DFT results

At the r2SCAN level, Ta6RhSb (P-4m2) (2 + 2 superlattice) shows a volume of 17.7 Å³ per atom. At the LDA level, MoWB2O8 (P-4, no. 81) (1 + 1 superlattice) shows a net moment of 0.13 μB per atom.